First-principles data

MgSeO$_{4}$·2H$_{2}$O in R3 by r2SCAN, with faces that a learned potential relaxed and DFT didn't -> energy of formation of a 5 nm nanocrystal based on surface slabs optimised with an ML potential instead of DFT -1.262 eV per atom
Na$_{2}$Ba$_{3}$Bi$_{2}$Zn$_{2}$Zr$_{2}$O$_{7}$ in I4/mmm by r2SCAN, with faces that a learned potential relaxed and DFT didn't -> energy of formation of a 5 nm nanocrystal based on surface slabs optimised with an ML potential instead of DFT -2.268 eV per atom
V$_{5}$As$_{4}$ in I4/m by r2SCAN, with faces that a learned potential relaxed and DFT didn't -> energy of formation of a 5 nm nanocrystal based on surface slabs optimised with an ML potential instead of DFT -0.416 eV per atom
InGaBi$_{2}$ in I$\bar{4}$2d, face: (0 0 1) by r2SCAN+rVV10, with faces that a learned potential relaxed and DFT didn't -> energy of formation of a 5 nm nanocrystal based on surface slabs optimised with an ML potential instead of DFT 0.113 eV per atom
Li$_{5}$Al$_{3}$Se$_{6}$I$_{2}$ in I$\bar{4}$3m by r2SCAN+rVV10, with faces that a learned potential relaxed and DFT didn't -> energy of formation of a 5 nm nanocrystal based on surface slabs optimised with an ML potential instead of DFT -1.140 eV per atom
CsTi$_{3}$Sb$_{3}$ in C2/m by r2SCAN+rVV10, with faces that a learned potential relaxed and DFT didn't -> energy of formation of a 5 nm nanocrystal based on surface slabs optimised with an ML potential instead of DFT -0.463 eV per atom
ZnIn$_{2}$SnP$_{4}$ in I$\bar{4}$2m by r2SCAN+rVV10, with faces that a learned potential relaxed and DFT didn't -> energy of formation of a 5 nm nanocrystal based on surface slabs optimised with an ML potential instead of DFT -0.118 eV per atom
GdCuO$_{3}$ in R$\bar{3}$c by r2SCAN+U, with faces that a learned potential relaxed and DFT didn't -> energy of formation of a 5 nm nanocrystal based on surface slabs optimised with an ML potential instead of DFT -2.100 eV per atom
BaCuAu in P6$_{3}$/mmc by r2SCAN+rVV10, with faces that a learned potential relaxed and DFT didn't -> energy of formation of a 5 nm nanocrystal based on surface slabs optimised with an ML potential instead of DFT -0.278 eV per atom
BaCu2O4 in Pnma by r2SCAN+rVV10, with faces that a learned potential relaxed and DFT didn't -> energy of formation of a 5 nm nanocrystal based on surface slabs optimised with an ML potential instead of DFT -1.347 eV per atom
Gd$_{2}$Mo$_{3}$O$_{12}$ in P2$_{1}$3 by r2SCAN, with faces that a learned potential relaxed and DFT didn't -> energy of formation of a 5 nm nanocrystal based on surface slabs optimised with an ML potential instead of DFT -2.562 eV per atom
Ni$_{3}$Zn$_{3}$Pb in Cmcm by r2SCAN, with faces that a learned potential relaxed and DFT didn't -> energy of formation of a 5 nm nanocrystal based on surface slabs optimised with an ML potential instead of DFT -0.007 eV per atom
AuRh$_{2}$Te$_{4}$ in P$\bar{1}$ by r2SCAN+rVV10, with faces that a learned potential relaxed and DFT didn't -> energy of formation of a 5 nm nanocrystal based on surface slabs optimised with an ML potential instead of DFT -0.199 eV per atom
CaHgSn$_{2}$P$_{2}$ in P$\bar{3}$m1, face: (0 0 1) by r2SCAN+rVV10, with faces that a learned potential relaxed and DFT didn't -> energy of formation of a 5 nm nanocrystal based on surface slabs optimised with an ML potential instead of DFT -0.384 eV per atom
YBC in Cmcm by PBEsol, with faces that a learned potential relaxed and DFT didn't -> energy of formation of a 5 nm nanocrystal based on surface slabs optimised with an ML potential instead of DFT -0.337 eV per atom
Hf$_{6}$BiTe in P4/mmm, face: (0 0 1) by r2SCAN, with faces that a learned potential relaxed and DFT didn't -> energy of formation of a 5 nm nanocrystal based on surface slabs optimised with an ML potential instead of DFT 0.049 eV per atom
Hg$_{3}$Te$_{2}$Cl$_{2}$ in I2$_{1}$3 by r2SCAN+rVV10, with faces that a learned potential relaxed and DFT didn't -> energy of formation of a 5 nm nanocrystal based on surface slabs optimised with an ML potential instead of DFT -0.469 eV per atom
LaInAs in P4/nmm by r2SCAN+rVV10, with faces that a learned potential relaxed and DFT didn't -> energy of formation of a 5 nm nanocrystal based on surface slabs optimised with an ML potential instead of DFT -0.986 eV per atom
Li$_{2}$Co$_{2}$Ga$_{3}$ in I4/mmm by r2SCAN+rVV10, with faces that a learned potential relaxed and DFT didn't -> energy of formation of a 5 nm nanocrystal based on surface slabs optimised with an ML potential instead of DFT -0.097 eV per atom
GaGe$_{2}$As in I$\bar{4}$2d, face: (0 0 1) by r2SCAN+rVV10, with faces that a learned potential relaxed and DFT didn't -> energy of formation of a 5 nm nanocrystal based on surface slabs optimised with an ML potential instead of DFT 0.117 eV per atom
Rb$_{4}$BeNb$_{2}$Te$_{8}$ in P$\bar{1}$ by r2SCAN+rVV10, with faces that a learned potential relaxed and DFT didn't -> energy of formation of a 5 nm nanocrystal based on surface slabs optimised with an ML potential instead of DFT -0.722 eV per atom
Be$_{2}$B$_{2}$O$_{5}$ in C2/c by r2SCAN, with faces that a learned potential relaxed and DFT didn't -> energy of formation of a 5 nm nanocrystal based on surface slabs optimised with an ML potential instead of DFT -2.640 eV per atom
Si$_{3}$N$_{4}$ in C2/m by r2SCAN, with faces that a learned potential relaxed and DFT didn't -> energy of formation of a 5 nm nanocrystal based on surface slabs optimised with an ML potential instead of DFT -0.980 eV per atom
MgFe$_{17}$Hg$_{4}$Zn$_{4}$ in P4/m by r2SCAN, with faces that a learned potential relaxed and DFT didn't -> energy of formation of a 5 nm nanocrystal based on surface slabs optimised with an ML potential instead of DFT 0.278 eV per atom
NdCoSiF in P4/nmm, face: (0 0 1) by r2SCAN, with faces that a learned potential relaxed and DFT didn't -> energy of formation of a 5 nm nanocrystal based on surface slabs optimised with an ML potential instead of DFT -1.711 eV per atom
Mo9O23F8 in P1 by r2SCAN+U+rVV10, with faces that a learned potential relaxed and DFT didn't -> energy of formation of a 5 nm nanocrystal based on surface slabs optimised with an ML potential instead of DFT -1.984 eV per atom
perovskite LaNiO$_{3}$ in R$\bar{3}$c by r2SCAN, with faces that a learned potential relaxed and DFT didn't -> energy of formation of a 5 nm nanocrystal based on surface slabs optimised with an ML potential instead of DFT -2.349 eV per atom
TaRu$_{3}$ in Pm$\bar{3}$m by PBEsol, with faces that a learned potential relaxed and DFT didn't -> energy of formation of a 5 nm nanocrystal based on surface slabs optimised with an ML potential instead of DFT 0.181 eV per atom
CsSnAsTe in Pmn2$_{1}$ by r2SCAN+rVV10, with faces that a learned potential relaxed and DFT didn't -> energy of formation of a 5 nm nanocrystal based on surface slabs optimised with an ML potential instead of DFT -0.442 eV per atom
NaLa$_{2}$Sb$_{3}$O$_{11}$ in Pn$\bar{3}$ by r2SCAN, with faces that a learned potential relaxed and DFT didn't -> energy of formation of a 5 nm nanocrystal based on surface slabs optimised with an ML potential instead of DFT -2.154 eV per atom
NaMg$_{3}$InTe$_{5}$ in P2$_{1}$3 by PBEsol, with faces that a learned potential relaxed and DFT didn't -> energy of formation of a 5 nm nanocrystal based on surface slabs optimised with an ML potential instead of DFT -0.586 eV per atom
HfSnS3 in Pnma by r2SCAN+rVV10, with faces that a learned potential relaxed and DFT didn't -> energy of formation of a 5 nm nanocrystal based on surface slabs optimised with an ML potential instead of DFT -1.230 eV per atom